Formula; Space group; System; Theory; Remark; Result
monoclinic ordered Ga₀.₄Al₀.₆P; C2; -; HSE06; -; minimum interatomic distance 2.366 Å
triclinic Nb₄Pt₅Sn₅; P1; -; DSH; -; "calculated maximum gap around the Fermi energy 1.111 eV; calculated E_LUMO − E_HOMO 1.111 eV"
monoclinic IrP₂; P2₁/c; -; HSE06; -; average distance d_avg from Ir to the 6 nearest atoms 2.363 Å
orthorhombic BrCoFeP; Pmm2; -; r2SCAN+rVV10; -; heat of formation 0.08 eV/atom
monoclinic AlGa₃S₂SeTe; Cm; -; rev-vdW-DF2; -; heat of formation -0.62 eV/atom
tetragonal AgHg₂InTe₄; I4̄2m; Al incorporated on the Hg sublattice, substitution level 1/8; r²SCAN; doubtful; substitutional energy -0.33 eV
LaSc2Ga4; Immm; (010) surface, 8.3 Å film; r²SCAN; -; density of electronic states g(E) within roughly 0.2 eV on either side of the Fermi level 0.840 states/eV per atom
rhombohedral BiScTe₃; R3m; two-dimensional crystal, 1-layer-thick film; rev-vdW-DF2; doubtful; conduction band minimum below the vacuum level 4.75 eV